With r²SCAN, we obtain for rhombohedral AgCuNi2Sc4 in R-3m (remark: metallic, and in good metals electrons carry most of the heat) a bulk-to-shear modulus ratio of 2.82, a longitudinal sound velocity vL of 5.17 km/s, a transverse sound velocity of 2.54 km/s, a Debye velocity of 2.85 km/s, a Debye temperature TD of 330 K and a minimum phonon thermal conductivity of 0.86 W/(m K).
Calculations on monoclinic Cr2ZnO7 in P21 with r2SCAN shifted to the HSE06 gap yield a RI (long-wavelength limit) of 1.99, an electronic dielectric constant of 3.96, a RI at 589 nm of 2.08, a birefringence in the long-wavelength limit of 0.053, a double refraction for 589 nm light of 0.046 and an Abbe value of 14.